Calculated properties

MnNdPO(102) surface [P4/nmm, #129], MnO termination above P by DFT-r2SCAN (remark: 4f moments left out) => moment within spheres of topmost atoms (Mn) 3.92 μB
Co2Pt [C2/m], (001) surface, ending in half a plane of Co over Pt by DFT-r2SCAN => moment within spheres of topmost atoms (Co) 2.19 μB, moment within spheres of topmost atoms (Pt) 0.39 μB
ZrCu2F8(011) surface [I222, #23], F termination above CuF by DFT-r2SCAN => moment within spheres of topmost atoms (Cu) 0.70 μB
V4La11O26(11-2) surface [P-1, #2], 6 O termination above 2 O by DFT-r2SCAN => moment within spheres of topmost atoms (V) 0.55 μB
C4H12N2O10P2V2(011) surface [P2_1/c, #14], O termination above H by r2SCAN+U+rVV10 => moment within spheres of topmost atoms (V) 0.69 μB
UTe4Br5(001) surface [P-1, #2], Br termination above Te by r2SCAN+rVV10 => moment within spheres of topmost atoms (U) 1.95 μB
Ca6NbO8 [Fm-3m], (111) surface, ending in half a plane of Ca over O by DFT-r2SCAN => moment within spheres of topmost atoms (Nb) 0.01 μB
γ′-PdFe3N(110) surface, half a plane of Fe termination above FePdN by DFT-r2SCAN => moment within spheres of topmost atoms (Fe) 2.87 μB, moment within spheres of topmost atoms (Pd) 0.44 μB
FeSbTe(100) surface [P2_1/c, #14], Te termination above Fe by DFT-r2SCAN => moment within spheres of topmost atoms (Fe) 2.33 μB
La2MnIr3 [R-3m], (0001) surface, ending in half a plane of Mn over La by DFT-r2SCAN => moment within spheres of topmost atoms (Mn) 3.98 μB
Ti5TlSe8(100) surface [C2/m, #12], Se termination above Ti by DFT-r2SCAN => moment within spheres of topmost atoms (Ti) 0.42 μB
InPt4Gd(100) surface [F-43m, #216], half a plane of Gd termination above 2 Pt by DFT-r2SCAN => moment within spheres of topmost atoms (Gd) 7.03 μB
Au2PdF8(11-1) surface [P2_1/c, #14], half a plane of F termination above F (out of AuF), Au (out of AuF), half a plane of F and F by DFT-r2SCAN => moment within spheres of topmost atoms (Pd) 1.35 μB
MnSrGe(001) surface [P4/nmm, #129], Sr termination above Ge by DFT-r2SCAN => moment within spheres of topmost atoms (Mn) 4.01 μB
Y-211 (CuY2BaO5), (100)-oriented surface, YO2 termination above BaO by DFT-r2SCAN => moment within spheres of topmost atoms (Cu) 0.59 μB
Mn3Cu2O8(110) surface [C2/m, #12], O termination above O and Cu by r2SCAN+U => moment within spheres of topmost atoms (Cu) 0.61 μB, moment within spheres of topmost atoms (Mn) 2.50 μB